DFT results

compound	system	theory	remark	(0/-1) charge transition level above the a-In₃GaZn₂O₈ VBM [eV]
N replacing O near the interface of an amorphous HfO₂ layer on amorphous In₃GaZn₂O₈	0.5 Å into the amorphous HfO2 from interface 1, at a site bonded to 2 Hf + 1 In + 1 Zn	r2SCAN	one site in one model; a metastable level in HSE06; the same calculation in HSE06 missed its lab check	0.14
interstitial O near the interface of amorphous Al2O3 on amorphous In3GaZn2O8	3.4 Å into the amorphous In3GaZn2O8 from interface 2, bonded to 1 In + 1 O + 1 Zn at charge 0, bonded to 1 In + 2 Zn at charge -2	r2SCAN	one site in one model; a metastable level in HSE06; the glass itself may hold the carrier; the same calculation in HSE06 missed its lab check	0.93